formula; system; lab value; functional; work function [eV]
tetragonal rutile VO2(100) slab; 11.5 Å slab; VO2 (P21/c): work function 4.81 eV; PBE+U; 5.97